Compound; Symmetry; System; Functional; Remark; Result
cubic Co21Ga2B6; Fm-3m; -; DFT-r2SCAN; -; "density of states within about 0.4 eV of the Fermi level 0.939 states/eV per atom; spin polarisation near the Fermi level -61.02 %; largest spin moment on one atom 1.975 μB"
Ru4Cu3Al7; P4/mmm; -; DFT-PBEsol; -; "density of states within about 0.4 eV of the Fermi level 0.360 states/eV per atom; shear modulus (Hill average) 95.39 GPa; Young's modulus (Hill average) 242.3 GPa; elastic constant C11 279.0 GPa; elastic constant C12 130.6 GPa; elastic constant C13 121.8 GPa"
L12 Ni3Sn(111) surface; Pm-3m; 6.4 Å thick; CHGNet 0.3.0 (machine-learned potential); -; surface energy 1.07 J/m2
hexagonal VMo2CrN4(11-20) surface; P-6m2; 5.5 Å thick; mBEEF; doubtful: it includes the strain energy of another functional's geometry; surface energy 2.36 J/m2
cubic ZrCu2Zn; Fm-3m; -; MS1; doubtful: it includes the strain energy of another functional's geometry; formation energy -0.28 eV/atom
monoclinic BaPt3; C2/m; neutral vacant platinum site (VPt) (site 2 of 3), 36-atom simulation cell, Pt-rich chemical potentials; DFT-r2SCAN; -; formation energy 0.52 eV
orthorhombic Ti3Rh6SnGe2; Immm; -; DFT-r2SCAN; -; "density 9.741 g/cm³; mean distance to the nearest neighbour 2.634 Å; lattice constant a 4.010 Å; lattice constant b 7.217 Å; lattice constant c 12.07 Å; mean distance from Sn to its 12 nearest neighbours 2.801 Å"
cubic TiW7; Im-3m; substitutional zirconium impurity at the titanium site (ZrTi), sublattice concentration 1/4; DFT-r2SCAN; -; substitution energy 0.89 eV
tetragonal Cd2STe; I-42d; -; DFT-PBEsol; -; calculated band gap 0.67 eV
tetragonal Zr2IrNi3Si4; P-4m2; substitutional tantalum impurity at the zirconium site (TaZr), sublattice concentration 1/8; DFT-r2SCAN; doubtful: the result may have an error that comes from the set-up or the analysis; mean distance from the doped site to its 17 nearest neighbours 3.009 Å
tetragonal ScTiCu4Al2; P4/mmm; substitutional mercury impurity at the aluminum site (HgAl) (14-fold site), sublattice concentration 1/8; DFT-HSE06; -; density of states within about 0.4 eV of the Fermi level 0.250 states/eV per atom
orthorhombic Hf2ZrIrN; Cmcm; substitutional ruthenium impurity at the iridium site (RuIr), sublattice concentration 1/6; OFR2; doubtful: it includes the strain energy of another functional's geometry; substitution energy 0.98 eV